[r²SCAN molecular dynamics] Si(100)-(2×1), with one OH and one H on each dimer, and every OH on the same side of the row, after 3.4 exchanges per nm² of OH for Cl, one impact of a neutral 25 eV Ar atom, incidence along the surface normal, impact parameter 1.39 Å with respect to Cl at height 1.9 Å and 1.74 Å with respect to Si at depth 0.1 Å, surface temperature 0 K, depth counted downward from the top host atom (remark: one trajectory, not a mean): gain in potential energy (at 40.7 fs) = 1.93 eV, gain in potential energy (at 89.3 fs) = 11.59 eV, gain in potential energy (at 242.2 fs) = 14.45 eV, gain in potential energy (at 384.9 fs) = 10.04 eV, gain in potential energy (at 521.5 fs) = 7.56 eV
[r²SCAN molecular dynamics] bare AlN(101̄0) surface, recoil ejection of Al from the surface, PKA: Al, 3 Al-N bonds to the surface, depth 0.21 Å below the highest atom, recoil energy 22.91 eV at polar angle 50° from the outward normal, random unblocked azimuth, 0.93 nm² cell, 0 K, single MD trajectory: gain in potential energy (at 58.77 fs) = 11.07 eV, gain in potential energy (at 75.92 fs) = 12.11 eV, gain in potential energy (at 96.04 fs) = 12.47 eV
[r²SCAN molecular dynamics] β-Si₃N₄(0001) slab functionalized with 6.0 NH₂ and 6.0 NH per square nanometre, onto which 5.3 HCl per square nanometre were added, one impact of a neutral 25 eV Ar atom, incident along the normal, on a line that passes 1.56 Å from Cl 2.5 Å above the top and 0.60 Å from H 0.7 Å above the top, slab at 0 K, depths below the host's highest atom, negative above it (remark: one trajectory, not a mean): gain in potential energy (at 426.2 fs) = 8.41 eV, gain in potential energy (at 467.1 fs) = 8.90 eV, gain in potential energy (at 507.8 fs) = 8.36 eV
[r²SCAN molecular dynamics] monolayer MoS₂ with an areal density of 1.4 nm⁻² of F substituted on the S sublattice, recoil ejection of MoF from the surface, outward-normal kick to the whole MoF group incl. shared ligands, 5 Mo-S and 2 F-Mo bonds to the surface, Mo 1.58 Å below the highest atom, 1.40 nm² cell, 0 K, one trajectory, 15.72 eV recoil: gain in potential energy (at 109.09 fs) = 9.31 eV, gain in potential energy (at 132.84 fs) = 10.98 eV, gain in potential energy (at 158.99 fs) = 11.79 eV, gain in potential energy (at 191.4 fs) = 11.18 eV, gain in potential energy (at 230.63 fs) = 12.12 eV, gain in potential energy (at 282.94 fs) = 11.72 eV
[r²SCAN molecular dynamics] initially clean Al(110) surface with O at a coverage of 1.1 × 10¹⁴ cm⁻², recoil ejection of Al from the surface, single MD trajectory, 5.551 eV outward normal recoil of Al (6 Al-Al, 1 Al-O surface bonds, depth 0.43 Å below the top atom), cell area 0.90 nm², 0 K: gain in potential energy (at 8.53 fs) = 0.34 eV, gain in potential energy (at 17.57 fs) = 0.81 eV, gain in potential energy (at 25.48 fs) = 1.26 eV, gain in potential energy (at 35.68 fs) = 1.93 eV, gain in potential energy (at 47.13 fs) = 2.65 eV, gain in potential energy (at 58.12 fs) = 3.23 eV
[r²SCAN molecular dynamics] (2×1)-reconstructed Si₀.₅Ge₀.₅(100) surface with one H bonded to each dimer atom and 3.3 HCl per nm² added afterward, recoil ejection of SiHCl from the surface, 5.953 eV of recoil energy imparted along the outward normal to the entire SiHCl moiety, attached via 2 Si–Ge bonds with its Si lying 3.49 Å beneath the topmost atom, 1.22 nm² simulation cell, 0 K, single run: gain in potential energy (at 13.74 fs) = 0.99 eV, gain in potential energy (at 26.93 fs) = 2.37 eV, gain in potential energy (at 46.73 fs) = 3.72 eV, gain in potential energy (at 86.33 fs) = 4.34 eV, gain in potential energy (at 144.73 fs) = 4.88 eV, gain in potential energy (at 197.07 fs) = 3.94 eV
[r²SCAN molecular dynamics] bare W(110), one impact of a neutral 50 eV Ar atom, incident along the normal, aimed at a point 0.1 Å from the middle of the widest gap between the top atoms, on a line that passes 1.57 Å from W at the top and 1.73 Å from W at the top, slab at 0 K, depths below the host's highest atom, negative above it (remark: one trajectory, not a mean): gain in potential energy (at 141.6 fs) = 30.19 eV, gain in potential energy (at 183.2 fs) = 24.20 eV, gain in potential energy (at 602.8 fs) = 11.13 eV
[r²SCAN molecular dynamics] rearranged form of amorphous HfO2 with F, recoil ejection of HfF from the surface, kick along the outward normal to the group HfF as a whole, which has 2 Hf-O and 3 Hf-F bonds to the surface and whose Hf lies 1.90 Å below the highest atom, 1.19 nm² cell at 0 K, one trajectory after a recoil of 17.19 eV (remark: a learned potential made the glass): gain in potential energy (at 14.19 fs) = 1.75 eV, gain in potential energy (at 26.34 fs) = 4.04 eV, gain in potential energy (at 42.59 fs) = 6.56 eV, gain in potential energy (at 65.9 fs) = 9.07 eV, gain in potential energy (at 94.03 fs) = 11.12 eV, gain in potential energy (at 129.9 fs) = 11.65 eV